First-principles data

With r²SCAN+U+rVV10, we obtain for VBi2O4 [P-1, no. 2] a total magnetic moment per atom of 0.0 μB/atom.
With r²SCAN+rVV10, we obtain for SiSO4 [C2, no. 5] a total magnetic moment per atom of 0.0 μB/atom.
Calculations on Os4Cd3CuO14 [C2, no. 5] with r²SCAN+U yield a total magnetic moment per atom of 0.0 μB/atom.
Calculations on CoEr6Br10 [P-1, no. 2] with r²SCAN+rVV10 (remark: 4f moments left out; the magnetic order is undecided) yield a total magnetic moment per atom of 0.1 μB/atom.
With r²SCAN+rVV10, we obtain for ScSiBi4 [P2/c, no. 13] a total magnetic moment per atom of 0.0 μB/atom.
With r²SCAN+U, we obtain for Fe4GeO8 [R3m, no. 160] a total magnetic moment per atom of 0.0 μB/atom.
Calculations on KAg4Fe3F14 [R-3m] with r²SCAN (remark: the magnetic order is undecided) yield a total magnetic moment per atom of 0.2 μB/atom.
Calculations on MnSr3SbF5 [P63mc, no. 186] with r²SCAN+U yield a total magnetic moment per atom of 0.0 μB/atom.